According to HSE06, interstitial Au in zinc blende Ge0.5Si0.5 (ordered model, charge +1) (remark: rough, as an atom is too loosely held to be harmonic) has an on-site IFC of Au (softest axis) of 1.3 eV/Å², an intermediate principal value of the onsite force-constant tensor Φ_ii of the gold atom of 10.6 eV/Å² and an Au self-force constant along the stiffest principal axis of 10.6 eV/Å².